hydroxylated (-111) surface of monoclinic HfO2 with terminal and bridging OH coverages of 2.3 and 2.3 nm⁻², respectively, reaction O-H* + Ru(EtCp)2 → O-Ru(EtCp)* + EtCpH (Ru(EtCp)2 = bis(ethylcyclopentadienyl)ruthenium) at a full inhibitor layer of (dimethylamino)trimethylsilane (bound by SiMe3(NMe2) + H* → SiC3H9* + C2H7N; 3.1 per nm²), less one molecule per cell,, 1.31 nm² cell, gas at 10 Pa; transition-state theory on r2SCAN+rVV10 (remark: not checked against measurements; the reference layer relaxed to a lower form; with estimated vibrations); Ea(from adsorbed state, 250 °C) in the Arrhenius rate law 2.12 eV; log10 of the pre-exponential factor for the reaction from the adsorbed state in s⁻¹ at 250 °C 13.2; log10(k/s⁻¹) from the adsorbed state at 250 °C -7.3; lg of the reactive collision probability at the surface at 250 °C -21.5